Simulation summary

ωB97M-V//ωB97X-D3(BJ) predicts that the gas-phase ligand exchange TiCpCl3 + AlH3 → TiHCpCl2 + AlH2Cl has a Eckart tunneling factor at the highest transition state (100 °C) of 1, a Eckart tunneling factor at the highest transition state (200 °C) of 1, a Eckart tunneling factor at the highest transition state (300 °C) of 1 and a Eckart tunneling factor at the highest transition state (400 °C) of 1.
ωB97M-V//ωB97X-D3(BJ) predicts that the gas-phase reaction Zr(N(CH3)2)4 + SiH(NH2)3 → ZrH(N(CH3)2)3 + Si(NH2)3(N(CH3)2) (second reactant: a molecular model of a hydride on nitride; surface modeled: silicon nitride) (remark: another of the model's groups binds in the highest saddle, which may lie too low) has a Eckart tunneling factor at the highest transition state (100 °C) of 1, a Eckart tunneling factor at the highest transition state (200 °C) of 1, a Eckart tunneling factor at the highest transition state (300 °C) of 1 and a Eckart tunneling factor at the highest transition state (400 °C) of 1.
ωB97M-V//ωB97X-D3(BJ) predicts that the exchange reaction WOCl4(g) + Al(C2H5)3(g) → WO(C2H5)Cl3(g) + Al(C2H5)2Cl(g) has a Eckart tunneling factor at the highest transition state (100 °C) of 1, a Eckart tunneling factor at the highest transition state (200 °C) of 1, a Eckart tunneling factor at the highest transition state (300 °C) of 1 and a Eckart tunneling factor at the highest transition state (400 °C) of 1.
ωB97M-V//ωB97X-D3(BJ) predicts that the gas-phase silylation Ru(EtCp)(dmpd) + SiH4 → Ru(EtCp)(SiH3) + Hdmpd (Hdmpd: 2,4-dimethyl-1,3-pentadiene, dmpd: 2,4-dimethylpentadienyl) has a Eckart tunneling factor at the highest transition state (100 °C) of 1, a Eckart tunneling factor at the highest transition state (200 °C) of 1, a Eckart tunneling factor at the highest transition state (300 °C) of 1 and a Eckart tunneling factor at the highest transition state (400 °C) of 1.
ωB97M-V//ωB97X-D3(BJ) predicts that the protonolysis reaction Rh(CH2CHCH2)(CO)2(g) + CH3OH(g) → Rh(CH3O)(CO)2(g) + CH3CHCH2(g) has a Eckart tunneling factor at the highest transition state (100 °C) of 1, a Eckart tunneling factor at the highest transition state (200 °C) of 1, a Eckart tunneling factor at the highest transition state (300 °C) of 1 and a Eckart tunneling factor at the highest transition state (400 °C) of 1.
ωB97M-V//ωB97X-D3(BJ) predicts that the gas-phase reaction Hf(CH3O)3Cp + SiH(OSiH3)3 → Hf(Si(OSiH3)3)(CH3O)2Cp + CH3OH (second reactant: a molecular model of a hydride; surface modeled: silica) has a Eckart tunneling factor at the highest transition state (100 °C) of 1.5, a Eckart tunneling factor at the highest transition state (200 °C) of 1.3, a Eckart tunneling factor at the highest transition state (300 °C) of 1.2 and a Eckart tunneling factor at the highest transition state (400 °C) of 1.1.
ωB97M-V//ωB97X-D3(BJ) predicts that the gas-phase ligand exchange via proton transfer Rh(CH2CHCH2)3 + (CH3)2NNH2 → Rh(CH3N(CH3)NH)(CH2CHCH2)2 + CH3CHCH2 has a Eckart tunneling factor at the highest transition state (100 °C) of 3.8, a Eckart tunneling factor at the highest transition state (200 °C) of 2.2, a Eckart tunneling factor at the highest transition state (300 °C) of 1.7 and a Eckart tunneling factor at the highest transition state (400 °C) of 1.5.
ωB97M-V//ωB97X-D3(BJ) gives the gas-phase protolysis Ru(EtCp)(dmpd) + N2H4 → Ru(NH2NH)(EtCp) + Hdmpd (Hdmpd: 2,4-dimethyl-1,3-pentadiene, dmpd: 2,4-dimethylpentadienyl) a Eckart tunneling factor at the highest transition state (100 °C) of 1, a Eckart tunneling factor at the highest transition state (200 °C) of 1, a Eckart tunneling factor at the highest transition state (300 °C) of 1 and a Eckart tunneling factor at the highest transition state (400 °C) of 1.